Simulation summary

CaTi<sub>2</sub>N<sub>3</sub> (010) surface [Immm], 6.2 Å slab by PBEsol -> surface formation energy 1.34 J/m2
Mg<sub>4</sub>La<sub>5</sub>Al (110) surface [P4/mmm], 5.5 Å slab by r2SCAN -> surface formation energy 0.86 J/m2